At the r2SCAN+U level, RbNaMoF6 (P-31c) shows a fluorine electric field gradient (Vzz) of 7.45 ×10²¹ V/m² and a η of the EFG at F of 0.49.

According to DFT (r2SCAN), La3Ni4P4O2 (I4/mmm) has a nickel electric field gradient (Vzz) of -1.19 ×10²¹ V/m², a η of the EFG at Ni of 0.61, an unsigned quadrupole coupling constant (QCC) of Ni of 4.67 MHz, a maximum nickel nuclear quadrupole resonance (NQR) frequency of 2.48 MHz, an oxygen electric field gradient (Vzz) of 1.37 ×10²¹ V/m² and a η of the EFG at O of 0.00.

According to DFT (r2SCAN), Ca2Ni3Ga2 (C2/m) has a calcium electric field gradient (Vzz) of 3.44 ×10²¹ V/m², a η of the EFG at Ca of 0.99, an unsigned quadrupole coupling constant (QCC) of Ca of 3.39 MHz, a maximum calcium nuclear quadrupole resonance (NQR) frequency of 0.650 MHz, a gallium electric field gradient (Vzz) of 7.57 ×10²¹ V/m² and a η of the EFG at Ga of 0.64.

According to DFT (r2SCAN), MgPdSn (Pnma) has a magnesium electric field gradient (Vzz) of -1.54 ×10²¹ V/m², a η of the EFG at Mg of 0.50, an unsigned quadrupole coupling constant (QCC) of Mg of 7.43 MHz, a maximum magnesium nuclear quadrupole resonance (NQR) frequency of 2.13 MHz, a palladium electric field gradient (Vzz) of 2.26 ×10²¹ V/m² and a η of the EFG at Pd of 0.52.

According to DFT (r2SCAN), Mn3FeRh12 (P4/mmm) has an iron electric field gradient (Vzz) of -1.04 ×10²¹ V/m² and a η of the EFG at Fe of 0.00.

According to DFT (r2SCAN), Sc4AsSe3 (Cmmm) has an arsenic electric field gradient (Vzz) of 0.32 ×10²¹ V/m², a η of the EFG at As of 0.13, an unsigned quadrupole coupling constant (QCC) of As of 2.43 MHz and a maximum arsenic nuclear quadrupole resonance (NQR) frequency of 1.22 MHz.

At the r2SCAN+rVV10 level, Sr2CaP4 (Fdd2) shows a strontium electric field gradient (Vzz) of -2.14 ×10²¹ V/m², a η of the EFG at Sr of 0.96, an unsigned quadrupole coupling constant (QCC) of Sr of 15.8 MHz, a maximum strontium nuclear quadrupole resonance (NQR) frequency of 2.43 MHz, a calcium electric field gradient (Vzz) of 2.85 ×10²¹ V/m² and a η of the EFG at Ca of 0.55.

According to r2SCAN+rVV10, RbNa(NH2)2 (Pnma) has a rubidium electric field gradient (Vzz) of -2.79 ×10²¹ V/m², a η of the EFG at Rb of 0.66, an unsigned quadrupole coupling constant (QCC) of Rb of 9.01 MHz, a maximum rubidium nuclear quadrupole resonance (NQR) frequency of 4.82 MHz, a sodium electric field gradient (Vzz) of -0.89 ×10²¹ V/m² and a η of the EFG at Na of 0.13.

According to DFT (r2SCAN), LaCu2AlS4 (I222) has a lanthanum electric field gradient (Vzz) of 3.77 ×10²¹ V/m², a η of the EFG at La of 0.51, an unsigned quadrupole coupling constant (QCC) of La of 18.8 MHz, a maximum lanthanum nuclear quadrupole resonance (NQR) frequency of 3.92 MHz, a copper electric field gradient (Vzz) of -7.71 ×10²¹ V/m² and a η of the EFG at Cu of 0.59.

According to DFT (r2SCAN), Zr2Ni3CuAl2 (P3m1) has a copper electric field gradient (Vzz) of -1.57 ×10²¹ V/m², a η of the EFG at Cu of 0.00, an unsigned quadrupole coupling constant (QCC) of Cu of 8.37 MHz and a maximum copper nuclear quadrupole resonance (NQR) frequency of 4.19 MHz.

According to DFT (r2SCAN), HfTi2Bi (P4/mmm) has a hafnium electric field gradient (Vzz) of 22.8 ×10²¹ V/m², a η of the EFG at Hf of 0.00, an unsigned quadrupole coupling constant (QCC) of Hf of 1860 MHz, a maximum hafnium nuclear quadrupole resonance (NQR) frequency of 399 MHz, a titanium electric field gradient (Vzz) of -2.19 ×10²¹ V/m² and a η of the EFG at Ti of 0.00.

According to DFT (r2SCAN), Ra(HF2)2 (Fddd) has a radium electric field gradient (Vzz) of 4.18 ×10²¹ V/m², a η of the EFG at Ra of 0.54, a hydrogen electric field gradient (Vzz) of 0.85 ×10²¹ V/m², a η of the EFG at H of 0.03, an unsigned quadrupole coupling constant (QCC) of H of 0.059 MHz and a maximum hydrogen nuclear quadrupole resonance (NQR) frequency of 0.045 MHz.

At the DFT (r2SCAN) level, MoCoNi6 (Amm2) shows a molybdenum electric field gradient (Vzz) of -2.73 ×10²¹ V/m², a η of the EFG at Mo of 0.19, an unsigned quadrupole coupling constant (QCC) of Mo of 1.45 MHz, a maximum molybdenum nuclear quadrupole resonance (NQR) frequency of 0.432 MHz, a cobalt electric field gradient (Vzz) of 0.62 ×10²¹ V/m² and a η of the EFG at Co of 0.25.

At the r2SCAN+U level, Y2NiAlO6 (P21/c) shows an yttrium electric field gradient (Vzz) of -6.03 ×10²¹ V/m², a η of the EFG at Y of 0.43, a nickel electric field gradient (Vzz) of -6.57 ×10²¹ V/m², a η of the EFG at Ni of 0.02, an unsigned quadrupole coupling constant (QCC) of Ni of 25.7 MHz and a maximum nickel nuclear quadrupole resonance (NQR) frequency of 12.9 MHz.

At the DFT (r2SCAN) level, SrCa2Au2 (P4/mbm) shows a strontium electric field gradient (Vzz) of 3.54 ×10²¹ V/m², a η of the EFG at Sr of 0.00, an unsigned quadrupole coupling constant (QCC) of Sr of 26.1 MHz, a maximum strontium nuclear quadrupole resonance (NQR) frequency of 4.35 MHz, a calcium electric field gradient (Vzz) of 1.88 ×10²¹ V/m² and a η of the EFG at Ca of 0.39.

At the DFT (r2SCAN) level, Zr4AlSn (I422) shows a zirconium electric field gradient (Vzz) of 6.05 ×10²¹ V/m², a η of the EFG at Zr of 0.66, an unsigned quadrupole coupling constant (QCC) of Zr of 25.8 MHz, a maximum zirconium nuclear quadrupole resonance (NQR) frequency of 7.21 MHz, an aluminum electric field gradient (Vzz) of 2.66 ×10²¹ V/m² and a η of the EFG at Al of 0.00.